Calculated properties

Within scalar-relativistic r2SCAN, an isolated P⁰–Co⁰ atom pair (lowest state found, referenced to the free atoms) (remark: not checked against measurements) is found to have a V(r = 0.5 Å) of 795.3 eV, a V(r = 0.6 Å) of 459.5 eV and a V(r = 0.7 Å) of 269.2 eV.